Relaxed structures from a DFT study of a Si dangling bond (backed by two Si and one O) near the interface of HfSiO4 on Si(001)

They can include metastable forms and reference structures, such as a clean host or a free molecule. Learned potentials proposed many of the starting structures, and made any amorphous part.

A reaction's end (ClH4Hf19O88Si123, net moment 1 μB), relaxed in r2SCAN:
235
Lattice="10.8885 0 0 0 10.8885 0 -1.2979 0.0441 32.6726" pbc="T T T"
O 1.102 3.932 0.105
O 3.57 6.814 0.075
O 9.256 1.436 0.162
Si 4.801 5.766 0.421
Si 0.217 5.272 0.461
Si 5.632 10.196 0.454
Si 7.427 8.606 0.639
Si 10.32 0.31 0.71
Si 8.145 2.502 0.7
Si 2.546 7.938 0.73
Si 2.189 2.871 0.75
Si 6.496 1.196 1.787
Si 9.323 4.213 1.768
Si 6.424 6.847 1.809
Si 3.807 4.123 1.868
Si 3.842 9.526 1.871
Si 9.163 9.546 1.911
Si 1.01 1.376 2.06
Si 1.1 6.742 2.07
Si 5.173 2.669 3.132
Si 7.856 5.481 3.119
Si 10.549 8.167 3.242
Si 2.461 10.877 3.244
Si 7.862 0.015 3.318
Si 10.57 2.839 3.303
Si 5.115 8.142 3.296
Si 2.503 5.418 3.374
Si 6.532 4.066 4.506
Si 3.799 1.383 4.582
Si 9.22 1.423 4.628
Si 9.178 6.81 4.581
Si 1.071 9.521 4.584
Si 6.49 9.523 4.639
Si 1.078 4.098 4.686
Si 3.807 6.819 4.705
Si 10.611 0.031 5.936
Si 5.133 0.018 5.97
Si 2.437 2.706 5.989
Si 7.856 2.761 5.967
Si 5.201 5.42 5.952
Si 10.566 5.478 5.967
Si 2.412 8.19 5.998
Si 7.854 8.162 5.982
Si 6.503 1.384 7.316
Si 3.81 4.088 7.312
Si 9.225 4.107 7.341
Si 1.04 6.828 7.329
Si 9.242 9.549 7.293
Si 1.071 1.354 7.351
Si 6.518 6.79 7.357
Si 3.777 9.554 7.353
Si 2.43 5.461 8.649
Si 2.425 0.012 8.73
Si 7.872 0.011 8.651
Si -0.297 2.735 8.692
Si 5.159 2.742 8.681
Si 7.881 5.451 8.73
Si -0.303 8.198 8.677
Si 5.142 8.172 8.698
Si 3.815 1.395 10.046
Si 9.205 1.365 10.034
Si 1.093 4.108 10.03
Si 3.76 6.811 10.05
Si 6.531 9.542 10.041
Si 6.499 4.086 10.076
Si 9.243 6.846 10.056
Si 1.053 9.521 10.067
Si 5.176 0.031 11.393
Si 7.84 2.696 11.427
Si 2.482 2.777 11.393
Si -0.263 5.484 11.379
Si 5.13 5.467 11.414
Si 2.41 8.161 11.438
Si 7.877 8.186 11.43
Si -0.329 10.889 11.385
Si 1.092 1.375 12.637
Si 9.236 4.112 12.669
Si 3.82 9.553 12.726
Si 3.819 4.119 12.835
Si 1.059 6.802 12.833
Si 6.484 6.827 12.772
Si 9.221 9.555 12.809
Si 6.479 1.351 12.855
Si -0.24 2.753 13.935
Si 2.43 0.039 14.009
Si 7.844 5.398 14.05
Si 5.158 8.242 14.148
Si 5.144 2.744 14.247
Si 2.459 5.473 14.212
Si -0.331 8.172 14.173
Si 7.841 10.862 14.219
Si 9.309 1.448 15.304
Si 1.043 4.035 15.424
Si 9.079 6.821 15.44
Si 1.141 9.566 15.409
Si 3.657 1.379 15.51
Si 6.593 4.074 15.583
Si 3.846 6.87 15.558
Si 6.511 9.494 15.69
Si -0.137 0.197 16.618
Si -0.507 5.302 16.592
Si 5.614 5.875 16.722
Si 8.348 2.969 16.8
Si 2.726 8.528 16.827
Si 4.887 10.79 16.827
Si 2.004 2.447 16.891
Si 7.311 7.545 16.89
O 9.353 4.203 17.259
O 0.892 1.276 17.386
O 3.838 9.642 17.531
H 9.973 10.336 17.634
O 0.316 6.181 17.681
O 5.347 0.821 18.111
O 8.188 2.046 18.106
H 5.243 5.522 18.114
O 2.057 8.215 18.289
O 2.368 2.992 18.371
O 7.617 7.547 18.504
Hf 0.566 7.175 19.317
O 3.136 0.65 19.618
Si 4.769 1.007 19.606
O -0.331 0.464 19.841
O 9.897 8.575 19.775
Hf 3.179 9.424 19.891
Hf 8.822 1.734 19.961
Hf 1.5 2.105 19.976
O 9.794 5.896 20.009
O -0.133 3.271 20.145
O 4.142 7.742 20.082
O 5.075 2.458 20.222
O 4.313 5.057 20.242
O 7.493 0.4 20.309
O 1.928 6.267 20.336
O 1.254 9.229 20.345
Hf 8.228 7.304 20.366
O 8.304 3.65 20.453
Si -0.246 9.855 20.511
O 5.186 10.547 20.476
Si 9.697 4.399 20.721
Si 3.504 6.383 20.734
Si 4.225 3.63 20.998
O 2.686 3.176 21.09
O 7.585 9.001 21.277
Si 6.605 10.373 21.446
O 7.029 6.239 21.654
O 1.375 0.957 21.884
O 9.318 1.675 22.111
O 3.157 9.765 22.052
O -0.643 9.918 22.073
O 9.945 4.74 22.296
O 3.623 6.585 22.314
O 9.282 7.371 22.35
O 4.894 3.893 22.486
O 5.724 9.255 22.611
Si 2.655 0.302 22.71
O 6.899 0.577 22.662
O 3.834 1.351 22.908
Si 8.005 1.678 23.128
Si 9.65 6.044 23.222
Hf 7.337 8.017 23.201
Hf -0.193 0.409 23.317
Hf 6.538 5.057 23.316
Hf 4.121 8.205 23.33
O 7.305 3.112 23.375
O 5.729 6.976 23.907
O 2.074 8.01 24.016
O 8.238 5.906 24.053
O 1.841 10.913 24.099
Hf 4.591 2.676 24.176
O 0.037 6.195 24.179
O 8.894 1.01 24.358
O 7.832 9.153 24.667
Si 1.34 6.83 24.873
O 5.668 1.303 25.037
O -0.244 10.031 24.952
O 5.622 4.394 25.157
O 2.448 5.679 25.186
O 3.969 9.242 25.165
O 3.03 3.125 25.296
Hf 1.736 9.445 25.722
Hf 8.857 10.333 25.801
Si 2.54 4.398 26.173
O 0.962 7.685 26.196
Si 5.896 1.109 26.602
Si 4.522 9.29 26.693
O 7.432 0.68 26.93
O 1.075 4.273 26.883
O -1.061 1.186 26.959
O 5.67 8.202 27.048
O 5.025 10.759 27.119
Hf 5.713 4.442 27.184
O 1.213 10.664 27.195
O 5.631 2.512 27.327
O 3.597 4.629 27.414
O 8.99 9.184 27.405
O 3.156 9.085 27.522
O 7.625 4.746 27.724
Si 0.213 0.791 27.826
O 1.104 2.029 28.433
O 5.204 6.148 28.596
Si 5.819 7.656 28.594
Hf 8.412 1.105 28.676
Hf 0.601 4.132 28.732
O 9.569 3.246 28.862
Si 8.478 8.905 28.904
Si 8.659 4.642 28.963
O -0.92 5.656 29.037
O 7.399 7.681 28.98
O 3.444 0.83 29.133
O -0.597 0.286 29.176
O 7.825 10.279 29.454
O 5.25 3.836 29.592
O 1.624 5.787 29.595
O 4.92 8.546 29.576
Si 2.267 1.748 29.67
Hf 3.667 5.094 29.667
Hf 3.358 9.753 29.66
O 7.196 2.101 29.803
O 2.367 3.404 29.791
O -1.095 8.53 29.834
O 1.594 8.835 29.913
O 7.746 4.598 30.321
Si 6.589 3.446 30.405
Hf 0.177 7.054 30.394
O 1.447 0.816 30.726
Hf 0.187 10.151 30.773
O 3.97 5.432 31.564
O 3.816 10.148 31.583
O -0.945 6.122 31.719
H 4.838 2.782 31.956
O 6.164 3.225 31.98
H 6.579 8.24 31.953
Cl 3.571 2.234 32.07
O 0.419 8.45 32.061
O -1.125 10.737 32.051

A reaction's end (ClH4Hf19O88Si123, net moment 1 μB), relaxed in r2SCAN:
235
Lattice="10.8885 0 0 0 10.8885 0 -1.2979 0.0441 32.6726" pbc="T T T"
O 3.613 6.87 0.049
O 9.316 1.455 0.107
O 1.288 3.908 0.107
Si 4.809 5.796 0.44
Si 5.636 10.199 0.419
Si 0.293 5.195 0.467
Si 8.138 2.482 0.625
Si 7.469 8.639 0.618
Si 10.408 0.375 0.675
Si 2.542 7.946 0.705
Si 2.317 2.977 0.986
Si 6.529 1.173 1.732
Si 9.348 4.173 1.743
Si 6.471 6.872 1.796
Si 3.851 9.537 1.845
H 6.25 3.472 1.906
Si 9.223 9.599 1.871
Si 3.83 4.318 2.05
Si 1.05 1.417 2.103
Si 1.114 6.747 2.063
Si 5.316 2.822 3.076
Si 7.928 5.514 3.103
Si 2.519 0.023 3.249
Si 10.589 8.212 3.22
Si 7.896 0.034 3.297
Si 10.594 2.872 3.325
Si 5.142 8.169 3.278
Si 2.479 5.541 3.493
Si 3.862 1.432 4.569
Si 9.239 1.452 4.629
Si 6.611 4.149 4.553
Si 9.224 6.857 4.571
Si 1.115 9.559 4.582
Si 6.521 9.55 4.625
Si 1.084 4.135 4.727
Si 3.851 6.903 4.758
Si 10.64 0.062 5.931
Si 5.178 0.061 5.962
Si 2.481 2.743 5.986
Si 7.903 2.802 5.989
Si 5.239 5.472 5.979
Si 10.585 5.527 5.991
Si 7.886 8.195 5.975
Si 2.445 8.257 6.032
Si 1.103 1.39 7.346
Si 6.539 1.422 7.321
Si 3.842 4.126 7.319
Si 1.074 6.871 7.343
Si 9.271 9.582 7.292
Si 9.258 4.151 7.366
Si 6.555 6.839 7.374
Si 3.815 9.617 7.369
Si 7.904 0.043 8.655
Si 2.451 0.059 8.741
Si -0.26 2.77 8.699
Si 5.189 2.776 8.685
Si 2.459 5.495 8.657
Si 7.905 5.488 8.747
Si -0.278 8.234 8.684
Si 5.171 8.217 8.708
Si 9.234 1.399 10.037
Si 1.124 4.142 10.039
Si 3.842 1.435 10.056
Si 6.522 4.119 10.085
Si 3.788 6.847 10.054
Si 9.27 6.881 10.066
Si 1.079 9.557 10.072
Si 6.561 9.58 10.051
Si -0.305 0.031 11.39
Si 5.199 0.063 11.399
Si 7.863 2.724 11.431
Si 2.508 2.811 11.404
Si -0.239 5.514 11.385
Si 5.15 5.497 11.421
Si 2.433 8.191 11.443
Si 7.9 8.216 11.438
Si 1.116 1.403 12.64
Si 9.259 4.139 12.672
Si 3.843 9.581 12.729
Si 3.84 4.149 12.845
Si 1.081 6.83 12.838
Si 6.504 6.855 12.776
Si 9.243 9.583 12.815
Si 6.501 1.38 12.861
Si -0.22 2.777 13.936
Si 2.449 0.062 14.014
Si 7.86 5.42 14.051
Si 2.474 5.497 14.218
Si -0.313 8.196 14.178
Si 5.176 8.267 14.152
Si 7.859 10.886 14.224
Si 5.16 2.766 14.253
Si 9.329 1.471 15.302
Si 1.061 4.054 15.429
Si 9.093 6.841 15.44
Si 1.159 9.587 15.414
Si 3.672 1.398 15.517
Si 6.61 4.094 15.585
Si 3.862 6.891 15.559
Si 6.529 9.515 15.695
Si -0.123 0.216 16.619
Si -0.498 5.316 16.589
Si 5.628 5.894 16.722
Si 8.362 2.984 16.801
Si 2.739 8.54 16.831
Si 4.898 10.802 16.831
Si 2.018 2.464 16.901
Si 7.324 7.562 16.89
O 9.364 4.218 17.262
O 0.902 1.294 17.396
O 3.853 9.65 17.533
H 9.981 10.351 17.626
O 0.325 6.199 17.672
O 5.351 0.832 18.117
O 8.197 2.048 18.097
H 5.259 5.543 18.116
O 2.071 8.219 18.292
O 2.38 3.001 18.383
O 7.62 7.549 18.504
Hf 0.566 7.179 19.316
O 3.131 0.646 19.617
Si 4.763 1.003 19.609
O -0.335 0.455 19.837
O 9.892 8.569 19.771
Hf 3.178 9.419 19.898
Hf 8.815 1.723 19.956
Hf 1.495 2.097 19.974
O 9.796 5.889 20
O -0.137 3.262 20.139
O 4.135 7.734 20.107
O 5.07 2.449 20.234
O 4.307 5.046 20.242
O 7.485 0.385 20.296
O 1.921 6.253 20.326
O 1.249 9.221 20.342
O 8.3 3.641 20.438
Hf 8.225 7.29 20.366
Si -0.252 9.847 20.508
O 5.176 10.536 20.47
Si 9.692 4.39 20.711
Si 3.492 6.366 20.738
Si 4.215 3.621 21.003
O 2.676 3.168 21.095
O 7.576 8.987 21.271
Si 6.597 10.359 21.437
O 7.025 6.221 21.651
O 1.361 0.947 21.887
O 9.309 1.66 22.103
O 3.143 9.759 22.055
O -0.653 9.905 22.068
O 9.931 4.727 22.287
O 3.592 6.551 22.32
O 9.274 7.358 22.348
O 4.88 3.884 22.492
O 6.888 0.566 22.648
O 5.709 9.238 22.601
Si 2.639 0.294 22.717
O 3.813 1.348 22.909
Si 7.995 1.664 23.118
Si 9.636 6.028 23.218
Hf 7.318 7.998 23.191
Hf -0.208 0.393 23.314
Hf 6.53 5.037 23.322
Hf 4.101 8.183 23.314
O 7.316 3.108 23.361
O 5.711 6.957 23.892
O 2.04 7.992 23.997
O 8.226 5.895 24.052
O 1.829 10.902 24.109
Hf 4.551 2.681 24.182
O 0.022 6.163 24.177
O 8.878 0.983 24.346
O 7.802 9.133 24.659
Si 1.327 6.804 24.859
O -0.26 10.004 24.943
O 5.665 1.313 24.993
O 5.6 4.378 25.161
O 2.441 5.66 25.178
O 3.939 9.172 25.156
O 2.989 3.103 25.313
Hf 1.713 9.412 25.72
Hf 8.837 10.304 25.791
Si 2.516 4.389 26.181
O 0.954 7.65 26.191
Si 5.888 1.087 26.554
Si 4.505 9.243 26.678
O 7.42 0.664 26.898
O 9.797 1.147 26.928
O 1.048 4.287 26.891
O 5.053 10.704 27.027
O 5.611 8.126 27.063
Hf 5.688 4.41 27.2
O 5.61 2.48 27.294
O 1.11 10.522 27.26
O 3.572 4.605 27.424
O 8.941 9.148 27.397
O 3.132 9.108 27.512
O 7.605 4.714 27.718
Si 0.157 0.737 27.812
O 1.125 1.981 28.288
Si 5.753 7.633 28.629
Hf 8.36 1.086 28.662
Hf 0.583 4.066 28.731
O 5.154 6.12 28.663
O 9.549 3.196 28.849
Si 8.429 8.87 28.895
O 3.615 0.838 28.984
Si 8.632 4.592 28.962
O -0.935 5.6 29.033
O 7.339 7.662 29.002
O -0.653 0.327 29.192
Si 2.338 1.651 29.432
O 7.804 10.25 29.457
O 5.236 3.785 29.557
O 1.601 5.669 29.628
O 4.854 8.558 29.577
Hf 3.288 9.777 29.646
Hf 3.659 5.009 29.704
O 7.16 2.063 29.796
O 2.391 3.264 29.774
O -1.124 8.482 29.81
O 1.581 8.673 29.918
O 1.619 0.483 30.337
O 7.718 4.546 30.31
Si 6.544 3.395 30.434
Hf 0.176 6.979 30.371
Hf 0.154 10.035 30.682
O 3.842 10.228 31.547
O 3.925 5.337 31.607
O -0.91 6.035 31.72
H 6.615 8.258 31.934
O 6.139 3.198 31.976
O 0.36 8.408 32.052
O -0.935 10.834 32.059
Cl 2.451 2.025 32.51

A reaction's end (ClH4Hf19O88Si123, net moment 1 μB), relaxed in r2SCAN:
235
Lattice="10.8885 0 0 0 10.8885 0 -1.2979 0.0441 32.6726" pbc="T T T"
O 1.121 3.907 0.111
O 3.598 6.786 0.12
O 9.25 1.412 0.153
Si 4.829 5.731 0.422
Si 0.209 5.231 0.458
Si 8.135 2.513 0.638
Si 5.7 10.166 0.578
Si 10.325 0.315 0.726
Si 2.212 2.826 0.714
Si 2.54 7.889 0.726
Si 7.458 8.556 0.667
Si 6.524 1.214 1.786
Si 3.823 4.082 1.846
Si 9.331 4.169 1.783
Si 6.44 6.803 1.826
Si 3.833 9.486 1.867
Si 9.183 9.537 1.922
Si 1.023 1.371 2.069
Si 1.092 6.707 2.068
Si 5.178 2.649 3.134
Si 7.882 5.453 3.132
Si 10.56 8.146 3.248
Si 2.47 10.86 3.242
Si 7.87 0.007 3.319
Si 10.588 2.825 3.319
Si 5.125 8.114 3.298
Si 2.513 5.385 3.357
Si 6.544 4.046 4.509
Si 3.808 1.362 4.584
Si 9.234 1.406 4.634
Si 9.188 6.794 4.591
Si 1.084 9.502 4.587
Si 6.497 9.51 4.637
Si 1.094 4.084 4.695
Si 3.81 6.789 4.698
Si 10.622 0.012 5.94
Si 2.449 2.69 5.994
Si 7.867 2.743 5.972
Si 5.21 5.401 5.952
Si 10.58 5.465 5.973
Si 7.862 8.15 5.984
Si 2.423 8.168 5.997
Si 5.142 10.891 5.973
Si 6.511 1.371 7.32
Si 3.82 4.074 7.317
Si 9.235 4.095 7.344
Si 1.05 6.817 7.336
Si 9.25 9.536 7.297
Si 1.079 1.34 7.353
Si 6.524 6.777 7.356
Si 3.785 9.538 7.354
Si -0.288 2.724 8.695
Si 5.169 2.73 8.686
Si 2.44 5.449 8.653
Si 7.89 5.441 8.73
Si -0.295 8.187 8.682
Si 5.15 8.159 8.701
Si 2.433 10.887 8.731
Si 7.881 10.888 8.655
Si 3.821 1.385 10.049
Si 9.211 1.358 10.038
Si 1.1 4.099 10.034
Si 6.538 9.533 10.044
Si 6.507 4.079 10.078
Si 3.767 6.802 10.054
Si 9.249 6.837 10.059
Si 1.059 9.514 10.072
Si 5.184 0.023 11.397
Si 7.847 2.69 11.43
Si 2.49 2.769 11.397
Si -0.256 5.477 11.383
Si 5.138 5.461 11.418
Si 2.417 8.155 11.442
Si 7.884 8.179 11.434
Si -0.321 10.884 11.389
Si 1.096 1.372 12.642
Si 9.241 4.107 12.674
Si 3.825 9.548 12.73
Si 3.826 4.115 12.838
Si 1.065 6.798 12.836
Si 6.489 6.824 12.777
Si 9.227 9.551 12.813
Si 6.485 1.347 12.857
Si -0.235 2.752 13.941
Si 2.436 0.037 14.014
Si 7.851 5.397 14.053
Si 2.467 5.472 14.216
Si -0.324 8.17 14.177
Si 5.162 8.241 14.152
Si 7.847 10.861 14.222
Si 5.151 2.742 14.25
Si 9.312 1.448 15.31
Si 1.046 4.04 15.427
Si 9.082 6.824 15.443
Si 1.146 9.566 15.414
Si 3.659 1.382 15.513
Si 6.598 4.075 15.586
Si 3.852 6.871 15.566
Si 6.513 9.497 15.693
Si -0.131 0.197 16.623
Si -0.502 5.31 16.598
Si 5.622 5.877 16.728
Si 8.354 2.974 16.804
Si 2.732 8.532 16.834
Si 4.891 10.797 16.831
Si 2.005 2.452 16.894
Si 7.314 7.552 16.895
O 9.36 4.208 17.262
O 0.897 1.278 17.387
O 3.843 9.649 17.538
H 9.984 10.337 17.644
O 0.316 6.194 17.687
O 5.348 0.832 18.113
O 8.193 2.055 18.112
H 5.254 5.522 18.12
O 2.064 8.224 18.298
O 2.363 3.005 18.372
O 7.618 7.564 18.508
Hf 0.56 7.194 19.321
O 3.135 0.672 19.621
Si 4.769 1.027 19.606
O 9.897 8.598 19.787
O -0.334 0.485 19.855
Hf 3.176 9.447 19.893
Hf 8.821 1.757 19.97
Hf 1.5 2.128 19.984
O 9.79 5.919 20.014
O 4.132 7.765 20.123
O 5.075 2.481 20.213
O -0.133 3.295 20.156
O 4.305 5.082 20.243
O 7.489 0.426 20.314
O 1.916 6.284 20.346
O 1.253 9.253 20.346
Hf 8.222 7.328 20.375
O 8.303 3.671 20.458
Si -0.246 9.876 20.524
O 5.184 10.57 20.48
Si 9.695 4.422 20.728
Si 3.488 6.396 20.752
Si 4.229 3.652 20.995
O 2.69 3.198 21.092
O 7.591 9.03 21.283
Si 6.604 10.399 21.452
O 7.024 6.269 21.659
O 1.371 0.989 21.897
O 9.319 1.698 22.127
O 3.147 9.793 22.056
O -0.632 9.942 22.092
O 9.938 4.766 22.303
O 3.598 6.581 22.335
O 9.279 7.399 22.352
O 4.904 3.914 22.478
O 5.725 9.283 22.609
Si 2.654 0.332 22.718
O 6.904 0.603 22.667
O 3.839 1.373 22.909
Si 8.003 1.704 23.144
Si 9.643 6.072 23.226
Hf 7.34 8.052 23.212
Hf -0.199 0.445 23.326
Hf 6.532 5.088 23.328
Hf 4.115 8.227 23.308
O 7.308 3.142 23.381
O 5.725 7.012 23.905
O 2.07 8.041 24.036
O 1.838 0.059 24.11
O 8.232 5.94 24.058
Hf 4.607 2.703 24.172
O 0.027 6.23 24.182
O 8.894 1.039 24.377
O 7.85 9.194 24.669
Si 1.33 6.855 24.883
O 5.7 1.333 25.018
O -0.235 10.081 24.993
O 3.984 9.282 25.116
O 5.611 4.426 25.151
O 2.418 5.692 25.198
O 3.034 3.139 25.274
Hf 1.693 9.485 25.719
Hf 8.853 10.369 25.84
Si 2.529 4.396 26.166
O 0.943 7.719 26.2
Si 5.905 1.148 26.587
Si 4.553 9.32 26.624
O 7.441 0.735 26.938
O 1.068 4.211 26.867
O -1.021 1.153 27.013
O 5.658 8.224 27.043
O 5.038 10.779 27.073
Hf 5.692 4.472 27.195
O 5.6 2.54 27.305
O 1.201 10.579 27.349
O 3.582 4.656 27.396
O 3.164 9.104 27.443
O 8.92 9.193 27.43
O 7.615 4.767 27.682
Si 0.217 0.764 27.94
O 1.101 1.985 28.57
O 5.148 6.197 28.59
Si 5.737 7.706 28.609
Hf 8.388 1.142 28.711
Hf 0.595 4.076 28.716
O 9.533 3.232 28.844
Si 8.633 4.637 28.931
Si 8.406 8.931 28.934
O -0.939 5.641 28.998
O 7.301 7.736 29.04
O 3.507 0.838 29.068
O -0.654 0.299 29.266
Hf 3.17 9.761 29.428
O 5.253 3.886 29.548
O 4.775 8.605 29.54
O 7.776 10.313 29.482
O 1.585 5.759 29.582
O 2.374 3.437 29.718
Hf 3.649 5.104 29.666
Si 2.4 1.747 29.802
O 7.153 2.131 29.806
O 1.524 8.704 29.847
O -1.169 8.509 29.852
O 7.724 4.627 30.278
Hf 0.119 6.987 30.342
Si 6.553 3.481 30.431
O 1.604 0.489 30.586
Hf 0.137 10.045 30.772
H 3.879 0.41 31.483
O 3.976 5.45 31.554
O 3.995 10.313 31.593
O -0.972 6.07 31.711
Cl 3.524 2.2 31.764
O 6.237 3.32 31.999
H 6.564 8.241 31.952
O 0.42 8.375 32.047
O -1.069 10.727 32.101

A reaction's end (ClH4Hf19O88Si123, net moment 1 μB), relaxed in r2SCAN:
235
Lattice="10.8885 0 0 0 10.8885 0 -1.2979 0.0441 32.6726" pbc="T T T"
O 1.318 3.904 0.114
O 3.604 6.806 0.118
O 9.191 1.448 0.174
Si 0.308 5.185 0.428
Si 4.827 5.758 0.448
Si 5.633 10.257 0.417
Si 10.268 0.287 0.578
Si 8.07 2.538 0.638
Si 7.43 8.652 0.622
Si 2.537 7.91 0.722
Si 2.363 2.937 0.929
Si 9.363 4.173 1.729
Si 6.467 1.247 1.78
Si 6.464 6.867 1.794
Si 3.828 9.538 1.794
Si 1.044 1.318 1.922
Si 9.167 9.57 1.907
Si 3.865 4.247 2.061
Si 1.101 6.71 2.072
Si 7.915 5.487 3.082
Si 5.203 2.691 3.194
Si 10.624 2.792 3.229
Si 10.56 8.171 3.22
Si 2.472 10.87 3.197
Si 7.856 0.045 3.293
Si 5.126 8.168 3.256
Si 2.491 5.492 3.477
Si 6.584 4.097 4.51
Si 3.789 1.381 4.575
Si 9.245 1.435 4.594
Si 9.191 6.824 4.57
Si 1.088 9.532 4.563
Si 6.492 9.541 4.615
Si 1.067 4.082 4.679
Si 3.84 6.891 4.733
Si 10.62 0.034 5.918
Si 5.226 5.439 5.947
Si 5.138 0.024 5.962
Si 2.442 2.708 5.988
Si 7.9 2.776 5.96
Si 10.571 5.478 5.96
Si 2.426 8.23 6.015
Si 7.862 8.176 5.965
Si 1.065 1.367 7.343
Si 6.514 1.405 7.291
Si 3.817 4.108 7.294
Si 9.232 4.13 7.349
Si 1.047 6.843 7.314
Si 9.244 9.565 7.277
Si 6.521 6.819 7.35
Si 3.78 9.591 7.368
Si 7.876 0.025 8.642
Si 2.44 5.475 8.642
Si 2.424 0.038 8.739
Si -0.29 2.749 8.697
Si 5.17 2.757 8.668
Si 7.883 5.471 8.731
Si -0.299 8.208 8.667
Si 5.145 8.191 8.703
Si 3.814 1.425 10.041
Si 9.198 1.386 10.029
Si 1.096 4.129 10.024
Si 3.756 6.833 10.046
Si 6.529 9.567 10.037
Si 6.493 4.112 10.068
Si 9.239 6.87 10.051
Si 1.047 9.541 10.06
Si -0.333 0.018 11.386
Si 5.171 0.052 11.393
Si 7.835 2.715 11.426
Si 2.484 2.801 11.4
Si -0.264 5.501 11.377
Si 5.126 5.486 11.418
Si 2.406 8.18 11.44
Si 7.873 8.206 11.432
Si 1.087 1.397 12.633
Si 9.229 4.135 12.666
Si 3.813 9.575 12.726
Si 3.814 4.144 12.84
Si 1.052 6.82 12.829
Si 6.475 6.851 12.772
Si 9.213 9.575 12.807
Si 6.468 1.375 12.851
Si -0.246 2.773 13.942
Si 2.423 0.06 14.02
Si 7.838 5.416 14.057
Si 2.452 5.495 14.221
Si -0.338 8.186 14.174
Si 5.149 8.262 14.158
Si 7.828 10.881 14.217
Si 5.137 2.765 14.256
Si 9.295 1.463 15.296
Si 1.041 4.053 15.429
Si 9.069 6.841 15.441
Si 1.132 9.574 15.406
Si 3.65 1.403 15.516
Si 6.59 4.091 15.591
Si 3.835 6.891 15.568
Si 6.507 9.513 15.693
Si -0.158 0.199 16.607
Si -0.511 5.324 16.602
Si 5.606 5.891 16.73
Si 8.35 2.976 16.818
Si 2.714 8.551 16.847
Si 4.88 10.809 16.837
Si 1.988 2.454 16.912
Si 7.307 7.561 16.91
O 0.876 1.278 17.347
O 9.351 4.218 17.254
O 3.835 9.659 17.513
H 9.954 10.345 17.629
O 0.308 6.213 17.676
O 5.34 0.832 18.121
O 8.205 2.045 18.113
H 5.23 5.531 18.119
O 2.038 8.245 18.299
O 2.34 2.984 18.392
O 7.615 7.558 18.513
Hf 0.559 7.189 19.336
O 3.13 0.658 19.628
Si 4.764 1.015 19.622
O 9.893 8.587 19.787
O -0.322 0.463 19.857
Hf 8.825 1.728 19.99
Hf 1.502 2.117 20.041
O 9.794 5.902 20.012
Hf 3.175 9.443 19.964
O 4.133 7.751 20.082
O 5.072 2.466 20.231
O -0.126 3.282 20.169
O 7.482 0.402 20.312
O 4.322 5.062 20.25
O 1.932 6.264 20.321
O 8.307 3.65 20.444
Hf 8.219 7.306 20.396
O 1.248 9.215 20.382
Si -0.25 9.857 20.54
O 5.178 10.555 20.491
Si 9.692 4.406 20.731
Si 3.503 6.386 20.737
Si 4.24 3.642 21.023
O 2.697 3.197 21.12
O 7.582 9.008 21.291
Si 6.601 10.379 21.467
O 7.033 6.237 21.66
O 1.377 0.965 21.918
O 9.319 1.671 22.119
O 3.151 9.784 22.081
O -0.648 9.924 22.097
O 9.927 4.749 22.305
O 3.607 6.587 22.314
O 9.282 7.38 22.35
O 4.909 3.898 22.505
O 5.715 9.263 22.621
O 6.906 0.59 22.669
Si 2.655 0.319 22.76
O 3.834 1.367 22.93
Si 8.015 1.682 23.15
Si 9.648 6.057 23.232
Hf 7.336 8.03 23.227
Hf 4.118 8.197 23.35
Hf -0.197 0.399 23.365
O 7.347 3.135 23.378
Hf 6.548 5.053 23.356
O 5.726 6.982 23.913
O 2.057 8.023 24.008
O 1.843 0.039 24.147
O 8.239 5.938 24.069
Hf 4.581 2.699 24.214
O 0.039 6.2 24.178
O 8.905 1.013 24.377
O 7.823 9.181 24.669
Si 1.349 6.83 24.864
O 5.709 1.336 25.009
O -0.247 10.024 24.983
O 5.618 4.402 25.165
O 2.462 5.678 25.153
O 3.958 9.193 25.172
O 3.007 3.124 25.317
Hf 1.728 9.433 25.777
Hf 8.854 10.328 25.86
Si 2.526 4.418 26.174
O 0.984 7.657 26.208
Si 5.923 1.114 26.578
Si 4.533 9.264 26.691
O 7.451 0.715 26.942
O 1.054 4.324 26.868
O -1.073 1.095 27.016
O 5.096 10.717 27.025
O 5.629 8.14 27.074
Hf 5.697 4.437 27.23
O 5.596 2.51 27.289
O 1.106 10.495 27.333
O 3.58 4.651 27.411
O 8.943 9.127 27.416
O 3.153 9.139 27.517
O 7.611 4.726 27.73
Si 0.175 0.715 27.924
O 1.144 2.008 28.259
Si 5.76 7.663 28.649
Hf 8.393 1.076 28.748
Hf 0.589 4.102 28.713
O 5.153 6.152 28.671
O 3.659 0.887 28.924
O 9.564 3.217 28.87
Si 8.448 8.863 28.931
Si 8.645 4.61 28.973
O -0.929 5.62 29.015
O 7.34 7.663 29.028
O -0.612 0.373 29.323
Si 2.385 1.703 29.378
O 7.778 10.239 29.443
O 5.241 3.822 29.539
O 1.611 5.715 29.602
O 4.847 8.59 29.58
Hf 3.29 9.843 29.649
O 2.419 3.318 29.719
Hf 3.649 5.06 29.691
O 7.155 2.077 29.836
O -1.125 8.469 29.834
O 1.602 8.744 29.996
O 1.697 0.557 30.305
O 7.719 4.564 30.318
Si 6.535 3.424 30.433
Hf 0.165 7.041 30.361
Hf 0.271 10.13 30.944
O 3.911 10.31 31.535
O 3.936 5.344 31.607
O -0.922 6.001 31.686
H 6.595 8.286 31.942
O 9.489 10.636 31.866
O 6.101 3.251 31.98
O 0.326 8.308 32.086
Cl 2.593 2.19 32.431
H 1.06 10.63 32.607
